Calculated properties

In2Al2N3As (space group Pm) | PBEsol | E_f: -0.37 eV per atom
Nb7V (space group I4/mmm) | rev-vdW-DF2 | DOS within ~0.2 eV of EF: 1.550 states/eV per atom